Compound, System, Method, Remark, "200 °C forward rate constant, log10(k/s⁻¹)", "300 °C forward rate constant, log10(k/s⁻¹)", "400 °C forward rate constant, log10(k/s⁻¹)"
reaction Ru(EtCp)(dmpd)* → Ru(CH3C(CH)CHC(CH2)CH3)(EtCp)* + H* on Ru(0001) precovered with 0.6 (EtCp) per nm², "1.59 nm² cell, dmpd: 2,4-dimethylpentadienyl", harmonic transition-state theory on r2SCAN+rVV10//rev-vdW-DF2, "the same calculation in rev-vdW-DF2 missed its lab check on clean surfaces' barriers; may be too fast, as any rise to the separated fragments isn't counted", 11.9, 12.0, 12.2